DFT results

F2 precursor or reactant on an unpassivated monoclinic ZrO2(-111) surface, coverage 0.75 per nm², reacted: split into 2 × F (on Zr), 1 F-F bond opened; r2SCAN+rVV10; net Bader charge of the original adsorbate species: -1.58 e; shift in the local vacuum level above the surface upon adsorption: 0.02 eV
ClF3 adsorbed on bare NiAl(110), coverage 1.08 per nm², reacted: split into Cl (on Al and Ni) and 3 × F (on Al), 3 Cl-F bonds opened; r2SCAN+rVV10; net Bader charge of the original adsorbate species: -3.40 e; work function change upon adsorption: 1.01 eV
Rh(111) with adsorbed SiH2I2 and no other surface species or termination layer, coverage 1.01 per nm², reacted: split into SiH (on Rh), H (on Rh) and 2 × I (on Rh), 1 Si-H and 2 I-Si bonds opened; r2SCAN+rVV10; net Bader charge of the original adsorbate species: 0.73 e; work function change upon adsorption: -0.63 eV
W(110) with adsorbed MoOCl4 and no other surface species or termination layer, coverage 0.88 per nm², reacted: split into MoCl2 (on W), O (on W) and 2 × Cl (on W), 1 Mo-O and 2 Mo-Cl bonds opened; r2SCAN+rVV10; net Bader charge of the original adsorbate species: -3.13 e; work function change upon adsorption: -0.39 eV
F2 on clean α-Al2O3(0001), coverage 0.73 per nm², reacted: split into 2 × F (on Al), 1 F-F bond opened; r2SCAN+rVV10 (remark: the gap nearly closes, so it's sensitive to the cell and method); net Bader charge of the original adsorbate species: -1.75 e; shift in the local vacuum level above the surface upon adsorption: 1.17 eV; size of the Hirshfeld-partitioned spin moment on the adsorbed species: 0.02 μB
NF3 adsorbed at the bare (100) face of cubic TaN, distorted, coverage 0.65 per nm², reacted: split into N (on Ta) and 3 × F (on Ta), 3 F-N bonds opened; r2SCAN+rVV10 (remark: the thin slab distorts; the surface is metastable, as it has a lower form); net Bader charge of the original adsorbate species: -3.43 e; work function change upon adsorption: 0.93 eV
HCl adsorbed on bare rutile-phase GeO2(110), coverage 0.93 per nm², reacted: split into Cl (on Ge) and H (on O), 1 Cl-H bond opened; r2SCAN+rVV10; net Bader charge of the original adsorbate species: 0.06 e; shift in the local vacuum level above the surface upon adsorption: -0.12 eV
Cu(111) with adsorbed BrF3 and no other surface species or termination layer, coverage 1.14 per nm², reacted: split into Br (on Cu) and 3 × F (on Cu), 3 Br-F bonds opened; r2SCAN+rVV10; net Bader charge of the original adsorbate species: -2.53 e; work function change upon adsorption: 0.56 eV